Simulation summary

[r2SCAN+rVV10] BaB₂O₄ (112̄0) deposited on Ge (111): interfacial work of separation = 0.878 J/m², shortest interatomic distance across the interface = 1.91 angstrom, interface dipole = -2.54 eV
[r2SCAN+rVV10] MgF₂ (110) deposited on KH (100), coincidence cell 2: interfacial work of separation = 0.524 J/m², shortest interatomic distance across the interface = 1.94 angstrom, interface dipole = 2.08 eV